Simulation summary

compound	symmetry	system	functional	remark	result
2H epsilon-gallium(II) selenide	-	Bi(Ga) center (site 1 of 2), 1 of 16 replaced	rev-vdW-DF2	-	energy of substitution 2.07 eV
monoclinic Al2Ga3N2P3	Cm, no. 8	-	DFT (PBEsol)	-	mean atomic volume 16.0 Å³/atom
BaMgAu2Zn	-	(100) film, about 9 Å thick, with Ag for the outermost Au	HISS	-	calculated electronic band gap 0.00 eV
monoclinic cobalt(II) pyrovanadate	C2/m, no. 12	-	hybrid DFT (HSE06)	-	shortest interatomic distance 1.684 Å
C40 CrSi2	P6222	Nb substituting for Si, 1 in 18	hybrid DFT (HSE06)	-	energy of substitution 2.60 eV
orthorhombic Au2CaSiSe4	I222, no. 23	-	DFT (PBEsol)	-	E_form -0.62 eV per atom
tetragonal Pt3RhLa2Si4	P-4m2, no. 115	Ni(Si) center (site 3 of 3), Ni doping level: 25%	optB88-vdW	doubtful: the average over energy may be far from the value at the Fermi level itself, and can even change the other way	density of electronic states g(E) within roughly 0.4 eV on either side of the Fermi level 0.579 states/eV per atom
Mg4Sc3Ag	P4/mmm	(110) surface, 9.8 Å film	DFT (PBEsol)	-	density of electronic states g(E) within roughly 0.2 eV on either side of the Fermi level 1.094 states/eV per atom